Calculated properties

According to BEEF-vdW on rev-vdW-DF2 geometries, an ordered monolayer of the amine C10H6F17N (R-NH2 → RNH2*, R = 1H,1H,2H,2H-perfluorodecyl) on clean Ir(111) (1-molecule cell, 2.24 molecules/nm²) (remark: not checked against measurements) has a bare-surface work function Φ_0 of 5.72 eV.